rVV10 predicts that ordered Sn0.25Ge0.75I2 (space group #166) has a lattice parameter a of 8.684 Å, a lattice constant c of 20.84 Å, a ρ of 4.949 g cm⁻³, an average nearest-neighbor distance of 3.070 Å and an average layer spacing d_avg of 6.945 Å.